* (010)-oriented Ir$_{5}$Rh$_{4}$ surface (Immm, #71), film 8.1 angstroms in thickness: PBEsol density of states within about 0.2 eV of the Fermi energy 1.347 states/eV per atom
* (110)-oriented TiNi$_{2}$Ga surface (P4/mmm, #123), film 6.4 angstroms in thickness: optPBE-vdW (remark: doubtful) density of states within about 0.2 eV of the Fermi energy 0.891 states/eV per atom